Calculated properties

MnBiS2Br (C2/m), (100) slab, thickness t = 6.2 Å
functional: r2SCAN meta-GGA
remark: not the ground state
E_vac − E_CBM: 3.89 eV

RbTlS (P3m1), (11-20) surface, 10.7 Å film
functional: HISS
E_vac − E_CBM: 1.97 eV

LuAgTe2 (P-421m), (001) slab, thickness t = 9.2 Å
functional: r2SCAN meta-GGA
E_vac − E_CBM: 3.44 eV

Hf2N2Se (P63/mmc), (11-20) slab, thickness t = 7.2 Å
functional: r2SCAN meta-GGA
E_vac − E_CBM: 4.30 eV